Computed values

## monoclinic Ti3CN2 (space group P21/m), Si_C center, site fraction 1/4
r2SCAN meta-GGA results
substitution energy: 4.78 eV

## tetragonal MoCuAl4 (space group P4/mmm), Cr_Mo center, site fraction 1/4
r2SCAN meta-GGA results
substitution energy: 0.05 eV

## orthorhombic Y4IrTe3 (space group Cmmm), Lu_Y center (next to 2 Ir and 4 Te), site fraction 1/16
r²SCAN+SOC results
remark: doubtful: it includes the strain energy of another functional's geometry
substitution energy: 0.30 eV

## cubic ZrRh2Cu (space group Fm-3m), Ni_Cu center, site fraction 1/8
DFT (PBEsol) results
substitution energy: 0.42 eV

## monoclinic calcium monoaluminate (space group P21/m), Na_Ca center, site fraction 1/4
r²SCAN+D3(BJ)-ATM results
substitution energy: 5.22 eV

## orthorhombic SrCuO2, Hf_Cu center, site fraction 1/8
HSE06 hybrid DFT results
remark: doubtful: the cells may differ in a second way, such as a distortion that only some of them made, so their differences needn't come from the stated change
substitution energy: -6.11 eV

## Ni3Zn3Ga (space group R-3m), Si substituting for Ga, 1 in 4
r2SCAN meta-GGA results
substitution energy: -0.05 eV

## monoclinic In5N2As3 (space group Cm), C_N center, site fraction 1/6
PET-OMat-S (machine-learned potential) results
substitution energy: 1.90 eV

## Rb2Ag2ZrS2Se2 (space group C2), Ti substituting for Zr, 1 in 4
HSE06 hybrid DFT results
remark: doubtful: it includes the strain energy of another functional's geometry
substitution energy: 0.45 eV

## tetragonal CaAlSi (space group I41md), Ge_Si center, site fraction 1/10
HSE06 hybrid DFT results
substitution energy: -0.23 eV

## orthorhombic In2BiSe4 (space group Imma), Ge_In center (6-fold site), site fraction 1/8
DFT (PBEsol) results
substitution energy: 0.45 eV

## ilmenite nickel titanium trioxide, Cl_O center, site fraction 1/24
DFT (PBEsol) results
remark: not the ground state
substitution energy: 2.88 eV